First-principles data

With r2SCAN, we obtain for HLaNNi (Pmmm) a magnetic moment of 0.00 Bohr magnetons per atom.
With r2SCAN, we obtain for PPd (P63/mmc) a V/N of 15.6 A^3/atom.
Calculations on CsCaI3 (I4/mcm) with r2SCAN+rVV10 yield a crystallographic density Dx of 4.11 g/cm³, an energy relative to competing phases of 18 meV/atom and an E_coh of 3.31 eV per atom. As measured, CsCaI3 (Pnma) has a density of 4.1 g/cm³ (single crystal).
With PBEsol, at 300 K with vibrations, we obtain for NdRu2BeC (Cmcm) an atomic volume at room temperature with phonon contributions (PBEsol) of 14.48 A^3/atom.
Calculations on B2KPt2 (Cmcm) with r2SCAN, for the best-conducting or the mean polarisation yield a photon energy at which the imaginary part of the interband dielectric function reaches 1 (highest-conductivity polarization or polarization average) of 2.68 eV and a lowest plasmon energy for the most conductive or the average polarisation of 1.44 eV.
Calculations on AuBa2 (Pnma) with r2SCAN yield a crystallographic density Dx of 6.53 g/cm³, an energy relative to competing phases of 45 meV/atom, an E_coh of 3.02 eV per atom and a density of states at the Fermi level of 1.14 per eV per atom.
With r2SCAN, for the best-conducting or the mean polarisation, we obtain for Pt2Sb2Sr (P4/nmm) a lowest plasmon energy for the most conductive or the average polarisation of 14.49 eV.
Calculations on CdP8Sn3 (R-3) with linear response in r2SCAN yield a r2SCAN electron-phonon coupling strength of 0.32.